formula  space group  method  remark  result  expt.
Rb4ZnSb2  R-3m  DFT-PBE  -  mean atomic volume 48.9 A^3/atom  -
TlSO2Cl  P21  hybrid DFT (HSE06)  -  total magnetic moment per atom 0.00 μB per atom  -
NiNb3S6  P6322  DFT (r2SCAN)  -  total magnetic moment per atom 0.00 μB per atom  -
Rb7Mn8F23  Amm2  r2SCAN+U  -  D_calc 4.04 g/cm3; decomposition energy (negative if stable) 39 meV/atom  -
rutile-type MgH2  -  DFT (r2SCAN)  -  D_calc 1.45 g/cm3; decomposition energy (negative if stable) -265 meV/atom; cohesion energy 2.39 eV/atom  density 1.44 g/cm³, cohesive energy 658.3 kJ/mol (298 K)
NdMg5Pt3  Amm2  DFT (r2SCAN)  4f moments left out  total magnetic moment per atom 0.00 μB per atom  -
K5Ag3F12  C2/m  DFT (r2SCAN)  -  mean atomic volume 16.6 A^3/atom  -
Tl2MnO4  P-3m1  r2SCAN+rVV10  -  D_calc 7.94 g/cm3; decomposition energy (negative if stable) 143 meV/atom; cohesion energy 4.01 eV/atom  -
RuRh5IrB3  Cmc21  DFT (r2SCAN)  -  total magnetic moment per atom 0.00 μB per atom  -
TlMoF4  C2/c  r2SCAN+U  -  max. atomic moment 1.71 Bohr magnetons; μ_0M_s 0.00 T; energetic preference for ferromagnetism over the lowest-lying alternative ordering -4 meV per magnetic atom  -
PdP2  C2/c  DFT (r2SCAN)  -  formation energy per atom -0.45 eV/atom  -
Rb2CuMoCl6  P-3m1  r2SCAN+U  -  max. atomic moment 2.13 Bohr magnetons; μ_0M_s 0.00 T; energetic preference for ferromagnetism over the lowest-lying alternative ordering -2 meV per magnetic atom  -